formula, theory, length of the Cu-C bond to the dissociating ligand before dissociation [Å], total Mayer-Wiberg bond order to the leaving ligand, relaxed force constant of the breaking bond [N/m], Bader fragment charge of the leaving ligand before dissociation [e], "bond snapping energy (electronic, unrelaxed fragments) [kJ/mol]"
gas-phase reaction CuCp(CO) → CuCp + CO, PBE0-D3(BJ), 1.753, 0.79, 306, -0.13, 215